DFT results

rutile TiO2, Ag dopant on a Ti site (AgTi), charge 0, spin 1/2, about D2h symmetry, nucleus: Ti with 6 O at 1.90 to 2.01 Å, 3.6 Å from the atom with the most spin, mean of 4 alike by DD-PBE0 on HSE06 geometries (remark: not checked against measurements; this charge is never the stable one) => C_Q(⁴⁷Ti) -24.6 MHz
AlN, Ti-O pair (TiAl–ON), charge 0, spin 1, about Cs symmetry, nucleus: Ti with 3 N at 2.06 to 2.14 Å and 1 O at 2.16 Å, part of the defect and with the most spin by r2SCAN on HSE06 geometries (remark: not checked against measurements) => C_Q(⁴⁷Ti) -12.1 MHz